Computed values

| Crystal | Symmetry | Theory | Remark | Result |
|---|---|---|---|---|
| hexagonal Y2In | P63/mmc | mBEEF | - | theoretical bandgap energy 0.00 eV |
| cubic TiMoNiAl | F-43m | r2SCAN meta-GGA | without LO-TO splitting | highest Γ-point phonon frequency 324 cm^-1 |